{"formula": "Y3CuZn2", "sg": "P4/mmm", "case": "(101) surface, 13.2 Å film", "xc": "r2SCAN+SOC", "remark": "doubtful: it includes the strain energy of another functional's geometry", "γ_surf [J m-2]": 1.39}
{"formula": "tetragonal CdNaK2F6", "sg": "#87", "case": "(100) facet, film 9.0 angstroms in thickness", "xc": "PET-MAD-S 1.6 (machine-learned potential)", "γ_surf [J m-2]": 0.46}
{"formula": "Zr5S2", "sg": "C2/c", "xc": "MACE-MPA-0 (machine-learned potential)", "remark": "doubtful: it relaxed to a cell whose proportions differ from the given one's by over 8%", "volume per atom [Å^3/atom]": 19.9}
{"formula": "hexagonal In3Ag2Au3", "sg": "#193", "xc": "GGA-PBEsol", "volume per atom [Å^3/atom]": 19.8}
{"formula": "orthorhombic CoZrSi", "sg": "#62", "case": "(100) facet, film 9.6 angstroms in thickness", "xc": "r2SCAN+rVV10", "E_vac − E_F [eV]": 4.85}
{"formula": "tetragonal Al3Cu2Rh", "sg": "#123", "case": "(101) facet, film 11.4 angstroms in thickness", "xc": "r²SCAN", "calculated bandgap [eV]": 0.00}
{"formula": "tetragonal Ni3PtFe2Mn4", "sg": "#99", "case": "(110) facet, film 4.0 angstroms in thickness", "xc": "WC", "N(E) within ~0.2 eV of E_F [states/eV per atom]": 0.741, "degree of spin polarisation around E_F [%]": -19.23, "largest local spin magnetic moment μ_spin [μ_B]": 4.148}
{"formula": "InGa6AlN8", "sg": "P3m1", "case": "neutral Ga vacancy (site 1 of 6), 48-atom cell", "xc": "r²SCAN", "total magnetic moment per cell [μ_B]": 3, "largest local spin magnetic moment μ_spin [μ_B]": 0.694}